Calculated properties

An O atom (bonded to 2 In and 1 Zn; 2.64 Å from the defect) at an O vacancy (charge +2; the missing O was bonded to 3 In; nearest metals In at 1.8 Å, In at 2.4 Å, In at 2.5 Å, In at 3.2 Å and In at 3.3 Å) in a-InGaZnO (In:Ga:Zn = 10:1:1) was studied in LAK on r²SCAN geometries (remark: such values missed their lab check; a learned potential made the glass; the sign means little, as η is near 1), where its quadrupole coupling C_Q of ¹⁷O equals -4.03 MHz. Within r²SCAN, an O atom (bonded to 1 In, 2 Ga and 1 Zn; 3.14 Å from the defect) at an O vacancy with one H 2.3 Å away (charge -1; as H on metal; the missing O was bonded to 2 In and 2 Ga; the metals nearest to the vacant site are In at 1.8 Å, Ga at 2.2 Å, In at 2.4 Å, Ga at 2.4 Å and In at 2.8 Å) in amorphous In-Ga-Zn oxide (In:Ga:Zn = 3:2:1) (remark: such values missed their lab check; a learned potential made the glass; metals trap two of the electrons, and in HSE06 such forms are almost never as stable as charge +1) is found to have a quadrupole coupling C_Q of ¹⁷O of 3.18 MHz and a field-gradient asymmetry η of 0.05. Within r²SCAN, an O atom (bonded to 3 Ga; 2.70 Å from the defect) at an O vacancy with one H 3.0 Å away (charge -1; as H on metal; the missing O was bonded to 3 Ga; the metals nearest to the vacant site are Ga at 1.4 Å, Ga at 1.7 Å, Ga at 2.2 Å, Ga at 3.5 Å and Ga at 3.5 Å) in amorphous indium-gallium oxide (1:5 In:Ga) (remark: such values missed their lab check; a learned potential made the glass; metals trap two of the electrons, and in HSE06 such forms are almost never as stable as charge +1; includes a lasting rearrangement of the glass) is found to have a quadrupole coupling C_Q of ¹⁷O of 5.70 MHz and a field-gradient asymmetry η of 0.08. An O atom (bonded to 2 Ga and 2 Zn; to 3 Ga without the defect; 1.74 Å from the defect) at an O vacancy (charge +2; the missing O was bonded to 1 In, 1 Ga and 1 Zn; nearest metals Ga at 2.0 Å, Zn at 2.3 Å, In at 2.8 Å, Ga at 3.1 Å and Zn at 3.1 Å) in amorphous In-Ga-Zn oxide (In:Ga:Zn = 1:4:1) was studied in HSE06 on r²SCAN geometries (remark: such values missed their lab check; a learned potential made the glass; includes a lasting rearrangement of the glass; the sign means little, as η is near 1), where its quadrupole coupling C_Q of ¹⁷O equals 3.00 MHz. Within HSE06 on r²SCAN geometries, an O atom (bonded to 2 In and 2 Zn; 2.83 Å from the defect) at an O vacancy with one H 3.3 Å away (charge -1; as H on metal; the missing O was bonded to 2 In and 2 Zn; the metals nearest to the vacant site are In at 1.6 Å, Zn at 1.8 Å, Zn at 2.0 Å, Zn at 2.3 Å and Zn at 3.6 Å) in a-InGaZnO (In:Ga:Zn = 5:1:6) (remark: such values missed their lab check; a learned potential made the glass; it may ionize in a larger cell; metals trap two of the electrons, and in HSE06 such forms are almost never as stable as charge +1) is found to have a quadrupole coupling C_Q of ¹⁷O of -2.95 MHz. Within r²SCAN, an O atom (bonded to 2 In, 1 Ga and 1 Zn; 3.10 Å from the defect) at an O vacancy with one H 3.8 Å away (charge -1; as H on metal; the missing O was bonded to 1 Ga and 2 Zn; the metals nearest to the vacant site are In at 1.6 Å, In at 1.8 Å, Zn at 1.9 Å, Zn at 3.5 Å and In at 3.6 Å) in a-InGaZnO (In:Ga:Zn = 5:1:3) (remark: such values missed their lab check; a learned potential made the glass; it may ionize in a larger cell; metals trap two of the electrons, and in HSE06 such forms are almost never as stable as charge +1) is found to have a quadrupole coupling C_Q of ¹⁷O of 1.95 MHz and a field-gradient asymmetry η of 0.50. Within r²SCAN with semicore states, an O atom (bonded to 2 Ga and 1 Zn at 1.85 to 1.92 Å) in amorphous In-Ga-Zn oxide (In:Ga:Zn = 1:3:2) (defect-free, quenched sample 8) (remark: such values missed their lab check; a learned potential made the glass) is found to have a quadrupole coupling C_Q of ¹⁷O of 5.78 MHz. An O atom (bonded to 1 In and 3 Zn; 3.26 Å from the defect) at an O vacancy (charge +2; the missing O was bonded to 2 In and 2 Zn; nearest metals In at 2.4 Å, In at 2.4 Å, Zn at 2.5 Å, Zn at 2.5 Å and Zn at 2.8 Å) in amorphous indium-zinc oxide (1:2 In:Zn) was studied in LAK on r²SCAN geometries (remark: such values missed their lab check; a learned potential made the glass; includes a lasting rearrangement of the glass), where its quadrupole coupling C_Q of ¹⁷O equals 2.75 MHz. Within LAK on r²SCAN geometries, an O atom (bonded to 1 Ga and 2 Zn at 1.87 to 1.91 Å) in amorphous gallium-zinc oxide (2:1 Ga:Zn) (defect-free quenched configuration #5) (remark: such values missed their lab check; a learned potential made the glass) is found to have a quadrupole coupling C_Q of ¹⁷O of 5.16 MHz. Within LAK on r²SCAN geometries, an O atom (bonded to 3 Ga; 2.80 Å from the defect) at an O vacancy (charge 0; the missing O was bonded to 3 Ga and 1 Zn; nearest metals Ga at 1.6 Å, Ga at 1.8 Å, Ga at 2.1 Å, Zn at 2.7 Å and Ga at 3.5 Å) in amorphous gallium-zinc oxide (5:1 Ga:Zn) (remark: such values missed their lab check; a learned potential made the glass) is found to have a quadrupole coupling C_Q of ¹⁷O of 5.18 MHz. An O atom (bonded to 4 Zn; 3.12 Å from the defect) at an O vacancy (charge 0; the missing O was bonded to 3 In and 1 Zn; nearest metals In at 1.7 Å, In at 2.2 Å, Zn at 2.3 Å, In at 2.7 Å and Zn at 3.4 Å) in amorphous indium-zinc oxide (2:1 In:Zn) was studied in r²SCAN (remark: such values missed their lab check; a learned potential made the glass; it may ionize in a larger cell), where its quadrupole coupling C_Q of ¹⁷O equals 1.91 MHz and its field-gradient asymmetry η equals 0.36. An O atom (bonded to 1 In and 3 Zn; 3.53 Å from the defect) at interstitial H (charge -1; as H on metal; nearest metals Zn at 1.6 Å, In at 1.9 Å, Zn at 2.7 Å, Zn at 3.0 Å and Zn at 3.1 Å) in amorphous indium-zinc oxide (1:3 In:Zn) was studied in LAK on r²SCAN geometries (remark: such values missed their lab check; a learned potential made the glass; usually not the lowest form at this charge), where its quadrupole coupling C_Q of ¹⁷O equals -1.87 MHz. Within r²SCAN, an O atom (bonded to 3 In and 1 Ga; 2.58 Å from the defect) at an O vacancy holding one H (charge +1; as H on metal; the missing O was bonded to 2 In and 1 Ga; nearest metals Ga at 1.9 Å, In at 2.1 Å, In at 2.4 Å, Ga at 3.0 Å and In at 3.1 Å) in amorphous In-Ga oxide (In:Ga = 2:1) (remark: such values missed their lab check; a learned potential made the glass) is found to have a quadrupole coupling C_Q of ¹⁷O of 1.74 MHz and a field-gradient asymmetry η of 0.77. An O atom (bonded to 2 Ga and 2 Zn; 3.16 Å from the defect) at interstitial H (charge -1; as a hydroxyl; nearest metals Ga at 2.5 Å, Zn at 2.6 Å, Zn at 2.7 Å, Ga at 2.7 Å and Ga at 3.6 Å) in amorphous gallium-zinc oxide (1:1 Ga:Zn) was studied in HSE06 on r²SCAN geometries (remark: such values missed their lab check; a learned potential made the glass; metals trap two of the electrons; includes a lasting rearrangement of the glass; the sign means little, as η is near 1), where its quadrupole coupling C_Q of ¹⁷O equals -1.89 MHz. Within LAK on r²SCAN geometries, an O atom (bonded to 2 In, 1 Ga and 1 Zn; 3.85 Å from the defect) at interstitial H (charge -1; as H on metal; nearest metals Zn at 1.7 Å, Ga at 2.0 Å, In at 2.2 Å, In at 2.3 Å and Zn at 2.9 Å) in amorphous In-Ga-Zn oxide (In:Ga:Zn = 2:3:1) (remark: such values missed their lab check; a learned potential made the glass; usually not the lowest form at this charge; the sign means little, as η is near 1) is found to have a quadrupole coupling C_Q of ¹⁷O of 1.84 MHz. An O atom (bonded to 3 Ga; 2.92 Å from the defect) at an O vacancy holding one H (charge +1; as H on metal; the missing O was bonded to 3 Ga; nearest metals Ga at 1.7 Å, Ga at 2.0 Å, Ga at 2.3 Å, Ga at 3.3 Å and In at 3.5 Å) in amorphous indium-gallium oxide (1:1 In:Ga) was studied in HSE06 on r²SCAN geometries (remark: such values missed their lab check; a learned potential made the glass), where its quadrupole coupling C_Q of ¹⁷O equals 6.51 MHz. An O atom (bonded to 1 In and 3 Zn; 3.19 Å from the defect) at an O vacancy holding one H (charge +1; as H on metal; the missing O was bonded to 3 In and 1 Zn; nearest metals Zn at 1.8 Å, In at 2.2 Å, In at 2.3 Å, In at 2.8 Å and In at 2.9 Å) in amorphous indium-zinc oxide (1:1 In:Zn) was studied in LAK on r²SCAN geometries (remark: such values missed their lab check; a learned potential made the glass), where its quadrupole coupling C_Q of ¹⁷O equals -1.23 MHz. An O atom (bonded to 2 In and 1 Ga at 1.85 to 2.13 Å) (the higher in coupling of 2 such) in amorphous indium-gallium oxide (3:1 In:Ga) (defect-free quenched configuration #6) was studied in LAK on r²SCAN geometries (remark: such values missed their lab check; a learned potential made the glass), where its quadrupole coupling C_Q of ¹⁷O equals 4.92 MHz. Within r²SCAN with semicore states, an O atom (bonded to 3 In and 1 Ga at 1.87 to 2.33 Å) in a-InGaZnO (In:Ga:Zn = 4:1:1) (defect-free quenched configuration #6) (remark: such values missed their lab check; a learned potential made the glass) is found to have a quadrupole coupling C_Q of ¹⁷O of 2.66 MHz. An O atom (bonded to 1 In, 2 Ga and 1 Zn; 2.57 Å from the defect) at an O vacancy holding two H (charge +2; as one H on metal and a hydroxyl; the missing O was bonded to 2 In and 1 Zn; nearest metals In at 1.8 Å, Zn at 2.5 Å, Zn at 2.7 Å, In at 2.8 Å and Zn at 3.2 Å) in a-InGaZnO (In:Ga:Zn = 2:1:2) was studied in r²SCAN (remark: such values missed their lab check; a learned potential made the glass; the structure isn't a minimum in HSE06; includes a lasting rearrangement of the glass), where its quadrupole coupling C_Q of ¹⁷O equals 1.86 MHz and its field-gradient asymmetry η equals 0.83. Within r²SCAN, an O atom (bonded to 4 In; 3.61 Å from the defect) at interstitial H (charge +1; as a hydroxyl; nearest metals In at 2.6 Å, In at 2.7 Å, In at 2.8 Å, In at 2.9 Å and In at 3.1 Å) in amorphous indium-zinc oxide (5:1 In:Zn) (remark: such values missed their lab check; a learned potential made the glass) is found to have a quadrupole coupling C_Q of ¹⁷O of -2.23 MHz and a field-gradient asymmetry η of 0.89. An O atom (bonded to 1 In and 2 Ga at 1.85 to 2.22 Å) in amorphous In-Ga oxide (In:Ga = 1:2) (defect-free, quenched sample 3) was studied in LAK on r²SCAN geometries (remark: such values missed their lab check; a learned potential made the glass), where its quadrupole coupling C_Q of ¹⁷O equals 4.24 MHz. Within r²SCAN, an O atom (bonded to 1 In, 1 Ga and 1 Zn; 3.00 Å from the defect) at an O vacancy (charge +2; the missing O was bonded to 2 In and 1 Ga; nearest metals In at 2.3 Å, In at 2.3 Å, Ga at 3.2 Å, Ga at 3.3 Å and Ga at 3.3 Å) in amorphous In-Ga-Zn oxide (In:Ga:Zn = 1:1:2) (remark: such values missed their lab check; a learned potential made the glass; includes a lasting rearrangement of the glass) is found to have a quadrupole coupling C_Q of ¹⁷O of 5.14 MHz and a field-gradient asymmetry η of 0.36. Within HSE06 on r²SCAN geometries, an O atom (bonded to 4 Zn; 3.70 Å from the defect) at an O vacancy holding two H (charge +2; as one H on metal and a hydroxyl; the missing O was bonded to 1 Ga and 3 Zn; nearest metals Ga at 1.7 Å, Zn at 2.1 Å, Zn at 2.1 Å, Zn at 2.3 Å and Zn at 3.4 Å) in amorphous gallium-zinc oxide (1:5 Ga:Zn) (remark: such values missed their lab check; a learned potential made the glass; the sign means little, as η is near 1) is found to have a quadrupole coupling C_Q of ¹⁷O of -1.41 MHz. An O atom (bonded to 3 In and 2 Zn; to 2 In and 2 Zn without the defect; 2.57 Å from the defect) at an O vacancy holding one H (charge -1; as H on metal; the missing O was bonded to 1 In and 2 Zn; nearest metals Zn at 1.6 Å, Zn at 1.8 Å, In at 1.8 Å, Zn at 2.8 Å and In at 2.9 Å) in amorphous In-Ga-Zn oxide (In:Ga:Zn = 1:1:4) was studied in r²SCAN (remark: such values missed their lab check; a learned potential made the glass; metals trap two of the electrons, and in HSE06 such forms are almost never as stable as charge +1), where its quadrupole coupling C_Q of ¹⁷O equals 1.55 MHz and its field-gradient asymmetry η equals 0.78. Within HSE06 on r²SCAN geometries, an O atom (bonded to 4 Zn; 3.14 Å from the defect) at interstitial H (charge -1; as H on metal; nearest metals Zn at 1.6 Å, Ga at 2.9 Å, Zn at 3.0 Å, Zn at 3.2 Å and Ga at 3.4 Å) in amorphous Ga-Zn oxide (Ga:Zn = 1:2) (remark: such values missed their lab check; a learned potential made the glass; usually not the lowest form at this charge) is found to have a quadrupole coupling C_Q of ¹⁷O of -1.14 MHz. Within LAK on r²SCAN geometries, an O atom (bonded to 1 In and 2 Ga; 3.20 Å from the defect) at an O vacancy (charge +2; the missing O was bonded to 1 In, 1 Ga and 1 Zn; nearest metals Zn at 2.5 Å, In at 2.8 Å, Ga at 2.9 Å, Ga at 3.2 Å and Zn at 3.3 Å) in a-InGaZnO (In:Ga:Zn = 1:2:1) (remark: such values missed their lab check; a learned potential made the glass) is found to have a quadrupole coupling C_Q of ¹⁷O of 5.85 MHz. An O atom (bonded to 2 In and 1 Zn; 2.40 Å from the defect) at an O vacancy holding one H (charge -1; as H on metal; the missing O was bonded to 2 In and 2 Zn; nearest metals Zn at 1.7 Å, In at 1.9 Å, Zn at 2.2 Å, In at 2.4 Å and Zn at 3.3 Å) in a-InGaZnO (In:Ga:Zn = 3:1:1) was studied in LAK on r²SCAN geometries (remark: such values missed their lab check; a learned potential made the glass; it may ionize in a larger cell; metals trap two of the electrons, and in HSE06 such forms are almost never as stable as charge +1), where its quadrupole coupling C_Q of ¹⁷O equals 4.82 MHz. Within LAK on r²SCAN geometries, an O atom (bonded to 1 In, 1 Ga and 1 Zn; 3.44 Å from the defect) at an O vacancy (charge +2; the missing O was bonded to 1 In, 1 Ga and 2 Zn; nearest metals Zn at 1.5 Å, Ga at 2.3 Å, In at 2.4 Å, Ga at 3.2 Å and Zn at 3.3 Å) in a-InGaZnO4 (low density, 5.53 g/cc) (remark: such values missed their lab check; a learned potential made the glass) is found to have a quadrupole coupling C_Q of ¹⁷O of 5.53 MHz.